According to PBEsol + Boltzmann transport with a constant mean free path, SrPt2As2 (space group P21/c, #14) (r2SCAN-optimized geometry with lattice parameters b < c < a) (remark: the same calculation in r2SCAN missed its lab check; a component's sign depends on the scattering that is assumed; so anisotropic that a polycrystal's value can lie far from the mean) has an ordinary weak-field Hall coefficient at 295 K (negative if electron-like) (averaged over directions) of 0.692 ×10⁻¹⁰ m³/C.
According to r2SCAN + Boltzmann transport with a constant relaxation time, TaNiP2 (space group Pnma, #62) (r²SCAN geometry, b < a < c setting) (remark: this method missed its lab check on Hall coefficients for a constant mean free path) has an ordinary weak-field Hall coefficient at 295 K (negative if electron-like) (field along a) of 11.2 ×10⁻¹⁰ m³/C, an ordinary weak-field Hall coefficient at 295 K (negative if electron-like) (field along b) of 3.18 ×10⁻¹⁰ m³/C, an ordinary weak-field Hall coefficient at 295 K (negative if electron-like) (field along c) of 1.02 ×10⁻¹⁰ m³/C and an ordinary weak-field Hall coefficient at 295 K (negative if electron-like) (averaged over directions) of 5.14 ×10⁻¹⁰ m³/C.
According to PBEsol + Boltzmann transport with a constant mean free path, Zr3Al3C5 (space group P63/mmc) (r2SCAN structure) (remark: the same calculation in r2SCAN missed its lab check; so anisotropic that a polycrystal's value can lie far from the mean; numerically unsure, as it hardly conducts in one direction) has an ordinary weak-field Hall coefficient at 295 K (negative if electron-like) (field along a) of -4.64 ×10⁻¹⁰ m³/C, an ordinary weak-field Hall coefficient at 295 K (negative if electron-like) (field along c) of -6.19 ×10⁻¹⁰ m³/C and an ordinary weak-field Hall coefficient at 295 K (negative if electron-like) (averaged over directions) of -5.16 ×10⁻¹⁰ m³/C.
At the PBEsol + Boltzmann transport with a constant mean free path level, Mg2Hg (space group Pnma) (r2SCAN structure, axes b < a < c) (remark: the same calculation in r2SCAN missed its lab check; the mean Hall coefficient's sign depends on the scattering that is assumed) shows an ordinary weak-field Hall coefficient at 295 K (negative if electron-like) (field along a) of 0.320 ×10⁻¹⁰ m³/C, an ordinary weak-field Hall coefficient at 295 K (negative if electron-like) (field along b) of -2.25 ×10⁻¹⁰ m³/C, an ordinary weak-field Hall coefficient at 295 K (negative if electron-like) (field along c) of 0.577 ×10⁻¹⁰ m³/C and an ordinary weak-field Hall coefficient at 295 K (negative if electron-like) (averaged over directions) of -0.450 ×10⁻¹⁰ m³/C.
At the HSE06 + Boltzmann transport with a constant relaxation time level, B2 RhAl (space group Pm-3m) (r2SCAN structure) (remark: the same calculation in r2SCAN missed its lab check on Hall coefficients for a constant mean free path; the mean Hall coefficient's sign depends on the scattering that is assumed) shows an ordinary weak-field Hall coefficient at 295 K (negative if electron-like) of 0.923 ×10⁻¹⁰ m³/C.
According to HSE06 + Boltzmann transport with a constant mean free path, ZrRhP (space group Pnma) (r2SCAN structure, axes b < a < c) (remark: the same calculation in r2SCAN missed its lab check; its Fermi surface is small, so slight doping could change this greatly; this method found a gap on its coarse mesh, which may be false; the mean Hall coefficient's sign depends on the scattering that is assumed) has an ordinary weak-field Hall coefficient at 295 K (negative if electron-like) (field along a) of 36.9 ×10⁻¹⁰ m³/C, an ordinary weak-field Hall coefficient at 295 K (negative if electron-like) (field along b) of -25.6 ×10⁻¹⁰ m³/C, an ordinary weak-field Hall coefficient at 295 K (negative if electron-like) (field along c) of 246 ×10⁻¹⁰ m³/C and an ordinary weak-field Hall coefficient at 295 K (negative if electron-like) (averaged over directions) of 85.9 ×10⁻¹⁰ m³/C.
According to PBEsol + Boltzmann transport with a constant mean free path, Pt2ZrIn (space group Fm-3m, #225) (cell and coordinates from the r²SCAN meta-GGA) (remark: the same calculation in r2SCAN missed its lab check; the lattice has imaginary phonons at 295 K in one or more functionals) has an ordinary weak-field Hall coefficient at 295 K (negative if electron-like) of 0.053 ×10⁻¹⁰ m³/C.
At the PBEsol + Boltzmann transport with a constant relaxation time level, Al3Ir (space group P63/mmc) (r2SCAN structure) (remark: the same calculation in r2SCAN missed its lab check on Hall coefficients for a constant mean free path; a component's sign depends on the scattering that is assumed) shows an ordinary weak-field Hall coefficient at 295 K (negative if electron-like) (field along a) of 7.33 ×10⁻¹⁰ m³/C, an ordinary weak-field Hall coefficient at 295 K (negative if electron-like) (field along c) of 17.4 ×10⁻¹⁰ m³/C and an ordinary weak-field Hall coefficient at 295 K (negative if electron-like) (averaged over directions) of 10.7 ×10⁻¹⁰ m³/C.
At the RPBE + Boltzmann transport with electron-phonon scattering level, B19 MoRh (lattice parameters b < a < c) (remark: the same calculation in r2SCAN missed its lab check on Hall coefficients for a constant mean free path; the lattice has imaginary phonons at 295 K in one or more functionals) shows an ordinary weak-field Hall coefficient at 295 K (negative if electron-like) (field along a) of 2.42 ×10⁻¹⁰ m³/C, an ordinary weak-field Hall coefficient at 295 K (negative if electron-like) (field along b) of 3.52 ×10⁻¹⁰ m³/C, an ordinary weak-field Hall coefficient at 295 K (negative if electron-like) (field along c) of 1.68 ×10⁻¹⁰ m³/C, an ordinary weak-field Hall coefficient at 295 K (negative if electron-like) (averaged over directions) of 2.54 ×10⁻¹⁰ m³/C and a phonon-limited Hall mobility at 295 K (from the means over directions) of 19 cm²/(V s).
At the HSE06 + Boltzmann transport with a constant relaxation time level, Zr5CuBi3 (space group P63/mcm, #193) (cell and coordinates from the r²SCAN meta-GGA) (remark: the same calculation in r2SCAN missed its lab check on Hall coefficients for a constant mean free path; so anisotropic that a polycrystal's value can lie far from the mean) shows an ordinary weak-field Hall coefficient at 295 K (negative if electron-like) (field along a) of 3.92 ×10⁻¹⁰ m³/C, an ordinary weak-field Hall coefficient at 295 K (negative if electron-like) (field along c) of -9.35 ×10⁻¹⁰ m³/C and an ordinary weak-field Hall coefficient at 295 K (negative if electron-like) (averaged over directions) of -0.507 ×10⁻¹⁰ m³/C.
According to r2SCAN+SOC + Boltzmann transport with a constant mean free path, B2 ScPt (space group Pm-3m) (r2SCAN structure) (remark: the same calculation in r2SCAN missed its lab check; the lattice has imaginary phonons at 295 K in one or more functionals) has an ordinary weak-field Hall coefficient at 295 K (negative if electron-like) of 0.461 ×10⁻¹⁰ m³/C.
According to r2SCAN + Boltzmann transport with a constant mean free path, La4B2CI5 (space group C2/m, #12) (r2SCAN-optimized geometry with lattice parameters b < c < a) (remark: this method missed its lab check; without dispersion, so weakly bound layers or chains may lie too far apart; a component's sign depends on the scattering that is assumed; so anisotropic that a polycrystal's value can lie far from the mean; numerically unsure, as it hardly conducts in one direction) has an ordinary weak-field Hall coefficient at 295 K (negative if electron-like) (averaged over directions) of -184 ×10⁻¹⁰ m³/C.